First-principles data

Task: estimate the PBEsol + spin-orbit coupling result for ullmannite-type PdSbS (#198).
Answer: critical temperature for superconductivity with Coulomb parameter μ* = 0.10 0.69 K and critical temperature for superconductivity with Coulomb parameter μ* = 0.16 0.00 K

Task: estimate the HSE06 result for In₄GeS₄ (#205).
Answer: high-frequency dielectric constant 7.08, refractive index 2.66, birefringence 0.000, electronic zero-frequency reflectivity R(0) 0.206 and high-frequency polarizability α∞ 37.2 Å³ per formula unit

Q: What does r2SCAN give for CsCa(CO₃)F (#189)?
A: The maximum phonon frequency is 1532 1/cm, the highest zone-center longitudinal optical phonon frequency is 1532 1/cm, the centroid of the phonon DOS is 421 1/cm, the first-moment Debye temperature is 808 K, the largest phonon DOS gap is 308 1/cm and the energy of zero-point lattice vibrations is 78.3 meV/atom.

Q: What does r2SCAN+rVV10 give for Ba₂Ca₂P₂O (#139) (T = 600 K)?
A: The κL along a is 2.5 W/(m·K), the lattice contribution to the b-axis thermal conductivity is 2.5 W/(m·K) and the lattice thermal conductivity along the c axis is 1.5 W/(m·K).

Q: What does r2SCAN+rVV10 give for Ca₂ZrSe₄ (#55) (T = 300 K)?
A: The lattice thermal conductivity is 1.5 W/(m·K), the isotopically pure lattice thermal conductivity is 1.6 W/(m·K), the lattice thermal conductivity including grain-boundary scattering (100 nm grains) is 1.3 W/(m·K), the lattice thermal diffusivity (D_lat) is 1.0 mm²/s, the isochoric heat capacity Cv is 1.54 MJ/(m³ K) and the specific-heat-weighted anharmonic phonon linewidth in percent of frequency is 5.8.

Task: estimate the r2SCAN+rVV10 and r2SCAN result for BaAgSb (P-6m2) (remark: signs depend on the cell's orientation).
Answer: piezoelectric stress constant (e22) 0.01 C m⁻²

Task: estimate the r2SCAN+rVV10 result for Ca₂ZnBiAs (#11).
Answer: constant-volume specific heat capacity at 298 K 0.279 J/g·K

Q: What does r2SCAN+U+rVV10 give for MnFeS₂ (#115) (remark: without LO-TO splitting)?
A: The highest optical phonon frequency at Γ is 312 1/cm.